DFT results

* V_O + H near the interface of a-HfO2 on a-In2O3, at a depth of 2.0 Å in amorphous HfO2 from interface 1: r²SCAN (remark: one site in one model; includes a wider rearrangement of the stack; a lower structure may be missing; the passivant doesn't stay bonded at the defect; not checked against measurements) H dissociation energy to interstitial H 5.4 Å into a-HfO2, EF at the VBM of a-In2O3 0.42 eV, binding energy (positive if bound) relative to interstitial H 5.4 Å into the amorphous HfO2, Fermi level at the CBM of amorphous In2O3 0.42 eV